sulfur dioxide (SO$_2$) in Aea2, No. 41 (pressurized to 2 GPa) was studied in TM, where its harmonic average of the effective mass of holes over crystal directions equals 1.737 m_0.